Hf4ZrSnN8 [Amm2], +1.2% uniaxial strain along [010] by r²SCAN => maximum first-shell bond length around tin 2.391 Å, average strain perpendicular to the loading direction -0.190 %
Cu2SnGeO6 [Pmm2, No. 25], (001) biaxial strain, ε = -1.5% by r2SCAN+D3(BJ) => maximum first-shell bond length around tin 1.983 Å, strain component in the direction normal to (001) 1.137 %
Sn2SeTe [Pmn21], +1.6% uniaxial strain along [100] by r2SCAN+rVV10 => maximum first-shell bond length around tin 2.968 Å, average strain perpendicular to the loading direction -0.634 %
AgCuSnTe3 [P21/m, No. 11], uniaxial [100] strain of -0.8% by r²SCAN => maximum first-shell bond length around tin 3.087 Å, average strain perpendicular to the loading direction 0.202 %